- formation of Si₂Cl₆ from SiCl₄ and SiCl₂ via gas-phase insertion: ωB97M-V//ωB97X-D3(BJ) 298 K reaction enthalpy -129.5 kJ mol⁻¹, Gibbs free energy of reaction at 100 °C and 1 bar -65.7 kJ mol⁻¹, Gibbs free energy of reaction at 200 °C and 1 bar -47.4 kJ mol⁻¹, Gibbs free energy of reaction at 300 °C and 1 bar -29.1 kJ mol⁻¹, Gibbs free energy of reaction at 400 °C and 1 bar -10.9 kJ mol⁻¹
- gas-phase ligand exchange Pt(MeCp)(CH3)3 + AlH3 → PtH(MeCp)(CH3)2 + AlH2(CH3): PW6B95-D3(BJ)//ωB97X-D3(BJ) (remark: not checked against measurements) 298 K reaction enthalpy -57.2 kJ mol⁻¹
- gas-phase reaction SiF(CH3)3 → SiF(CH2)(CH3)2 + H: PBE0-D3(BJ) (remark: not checked against measurements) ΔH_298K of reaction 413.5 kJ mol⁻¹, ΔS_rxn (298 K, 1 bar) 135 J/(mol K)
- gas-phase reaction Ag(OtBu) → Ag(OH) + Me2C=CH2: CCSD(T)//PBE0-D3(BJ) (remark: not checked against measurements) ΔH_298K for the reaction 68.5 kJ mol⁻¹
- the gas-phase reaction Ir(thd)(CO)2 + H2 → IrH(CO)2 + Hthd, thd: 2,2,6,6-tetramethyl-3,5-heptanedionato: ωB97M(2)//PBE0-D3(BJ) (remark: not checked against measurements) ΔH_298K for the reaction 204.3 kJ mol⁻¹
- gas-phase reaction NiCp(NO) → NiCp + NO: rev-vdW-DF2//PBE0-D3(BJ) (remark: not checked against measurements) ΔH_298K of reaction 402.5 kJ mol⁻¹
- the gas-phase abstraction Co(tmeda)Cl2 + SiH3 → Co(tmeda)Cl + SiH3Cl, tmeda: tetramethylethylenediamine: PBE0-D3(BJ)//ωB97X-D3(BJ) (remark: the same calculation in ωB97M-V missed its lab check on transition metals' reaction enthalpies) 298 K reaction enthalpy -30.5 kJ mol⁻¹
- the gas-phase reaction MoOBr4 → MoBr4 + O: optB88-vdW//PBE0-D3(BJ) (remark: not checked against measurements) ΔH_298K of reaction 531.5 kJ mol⁻¹
- vapor-phase ligand metathesis of SiH₂I₂ with Zn(C₂H₅)₂ giving SiHI₂CH₂CH₃ and ZnH(C₂H₅): PW6B95-D3(BJ)//ωB97X-D3(BJ) (remark: not checked against measurements) 298 K reaction enthalpy -42.0 kJ mol⁻¹
- gas-phase reaction Hf(CH3)2Cp2 + Si(O)(OSiH3)2 → Hf(OSi(CH3)(OSiH3)2)(CH3)Cp2, second reactant: a molecular model of a silanone, which is an Si=O; surface modeled: silica: PW6B95-D3(BJ)//ωB97X-D3(BJ) (remark: not checked against measurements) 298 K reaction enthalpy -399.4 kJ mol⁻¹
- the gas-phase reaction MoOF3 + SiH4 → Mo(O)HF2 + SiH3F: r²SCAN-D4//PBE0-D3(BJ) (remark: not checked against measurements) ΔH_298K for the reaction -31.7 kJ mol⁻¹
- gas-phase reaction Si(OMe)4 + H2O → Si(OH)(OMe)3 + MeOH: CCSD(T)//PBE0-D3(BJ) (remark: not checked against measurements) ΔH_298K for the reaction 4.6 kJ mol⁻¹
- gas-phase reaction Al(C2H5)2Cl → Al(C2H5) + CH3CH2Cl: ωB97M(2)//PBE0-D3(BJ) (remark: not checked against measurements) ΔH_298K of reaction 320.9 kJ mol⁻¹
- gas-phase reaction AlH2(iPr-amd) → AlH2(CH3) + CH3CH(CH3)NCNCH(CH3)CH3, iPr-amd: N,N'-diisopropylacetamidinate: CCSD(T)//PBE0-D3(BJ) (remark: not checked against measurements) ΔH_298K of reaction 272.9 kJ mol⁻¹
- the gas-phase reaction InMe2(OiPr) + HF → InMe2F + iPrOH: CCSD(T)//PBE0-D3(BJ) (remark: not checked against measurements) ΔH_298K for the reaction -35.0 kJ mol⁻¹
- gas-phase reaction Al(CH3CH(CH3)O)(N(CH3)2)2 → AlH(CH3CH(CH3)O)(N(CH3)2) + CH3NCH2: PBE0-D3(BJ) (remark: not checked against measurements) ΔH_298K of reaction 173.1 kJ mol⁻¹, ΔS_rxn (298 K, 1 bar) 174 J/(mol K)
- gas-phase reaction SiH3(OSiMe3) → SiH2 + SiMe3(OH): ωB97M(2)//PBE0-D3(BJ) (remark: not checked against measurements) ΔH_298K for the reaction 331.3 kJ mol⁻¹
- gas-phase reaction IrH(CO)4 → Ir(CO)4 + H: r²SCAN+rVV10//PBE0-D3(BJ) (remark: not checked against measurements) ΔH_298K of reaction 295.3 kJ mol⁻¹
- gas-phase abstraction Pt(acac)2 + H → Pt(CH3C(O)CHC(CH2)O)(acac) + H2, acac: acetylacetonate: ωB97M-V//ωB97X-D3(BJ) (remark: this method missed its lab check on transition metals' reaction enthalpies) 298 K reaction enthalpy -35.8 kJ mol⁻¹, Gibbs free energy of reaction at 100 °C and 1 bar -45.1 kJ mol⁻¹, Gibbs free energy of reaction at 200 °C and 1 bar -48.2 kJ mol⁻¹, Gibbs free energy of reaction at 300 °C and 1 bar -51.3 kJ mol⁻¹, Gibbs free energy of reaction at 400 °C and 1 bar -54.6 kJ mol⁻¹
- gas-phase reaction Al(CH3CH(CH3)O)(CH3)2 + cyclo[NHSiH2NHSiH2] → Al(cyclo[NSiH2NHSiH2])(CH3CH(CH3)O)(CH3) + CH4, second reactant: a molecular model of a silazane ring of two Si; surface modeled: silicon nitride: r²SCAN-D4//ωB97X-D3(BJ) (remark: not checked against measurements; a structure keeps a stray imaginary mode) 298 K reaction enthalpy -121.9 kJ mol⁻¹
- gas-phase reaction Hf(OMe)4 + H2O → Hf(OH)(OMe)3 + MeOH: CCSD(T)//PBE0-D3(BJ) (remark: not checked against measurements) ΔH_298K for the reaction 11.1 kJ mol⁻¹
- gas-phase reaction BiH2(SiH3) → BiH + SiH4: r²SCAN-D4//PBE0-D3(BJ) (remark: not checked against measurements; spin-orbit coupling is treated only roughly) ΔH_298K for the reaction 39.3 kJ mol⁻¹
- the gas-phase reaction Al(EtCp)(CH3)2 → Al(CH3)2 + EtCp: PBE0-D3(BJ) (remark: not checked against measurements) ΔH_298K of reaction 318.0 kJ mol⁻¹, ΔS_rxn (298 K, 1 bar) 186 J/(mol K)
- gas-phase reaction Hf(NEt2)4 + NH3 → Hf(NH2)(NEt2)3 + HNEt2: r²SCAN-D4//PBE0-D3(BJ) (remark: not checked against measurements) ΔH_298K for the reaction -0.2 kJ mol⁻¹